Calculated properties

We ran DFT-r2SCAN on RuCuP (Pmn21, No. 31) and found that its unscreened intraband plasma energy is 3.96 eV, its smallest eigenvalue of the unscreened plasma frequency tensor is 3.65 eV, its lowest plasmon frequency is 21.55 eV, its total solar absorptance of an opaque surface is 44 %, its luminous transmittance of a 10 nm thick film is 26 % and its energy width ΔE of the hyperbolic window is 0.00 eV.
When K2MoI2Cl4 (C2/m, No. 12) is calculated with r²SCAN+U+rVV10, the magnitude of the Mo spin magnetic moment with spin-orbit coupling is 1.44 μB.
When RaCrN3 (P21/m, No. 11) is calculated with DFT-r2SCAN, the N–N nearest-neighbor distance is 1.29 Å, the minimum Cr–N interatomic distance is 1.77 Å and the minimum Ra–N interatomic distance is 2.90 Å.
We ran r²SCAN+U+rVV10 on Cs3Cu2MnCl9 (P-3m1, No. 164) and found that its net magnetic moment μ is 0.20 μB per atom.